DFT results

At the HSE06+D3(BJ) level, Ga8Te3Se4S (space group No. 1) shows a computed widest gap near the Fermi level of 1.364 eV and a computed gap between filled and empty levels of 1.364 eV.

At the r2SCAN level, O-site P (4-fold site) in M-type LuTaO4 (space group No. 15) (12.5% P doping) shows a computed widest gap near the Fermi level of 0.984 eV and a computed gap between filled and empty levels of 0.000 eV.

According to HSE06, a neutral O monovacancy (next to 2 Al and 1 Fe) in iron aluminum oxide (FeAlO4) (space group No. 109) (supercell size: 36 atoms) (remark: not the ground state) has a computed widest gap near the Fermi level of 0.476 eV, a computed gap between filled and empty levels of 0.476 eV, a net spin moment of the cell of 18 μB and a largest spin moment on one atom of 3.190 μB.

According to DD-RSH-CAM, BaLaMnNbO6 (space group No. 1) (remark: not the ground state) has a computed widest gap near the Fermi level of 4.631 eV, a computed gap between filled and empty levels of 4.631 eV and a largest spin moment on one atom of 4.498 μB.